Calculated properties

Compound & Space group & Case & Functional & Remark & E$_{surf}$ [J/m²] & experiment \\
\hline
(0 0 1) θ-Al$_{2}$O$_{3}$ surface & C2/m & 16.4 Å film & rigid-ion Morse (force field) & - & 2.47 & Al2O3 (phase not stated): mean surface energy = 0.905 J/m² (face) \\
(0 0 1) TiB surface & Pnma & 4.5 Å film & GGA-PBE & doubtful: it includes the strain energy of another functional's geometry & 3.19 & - \\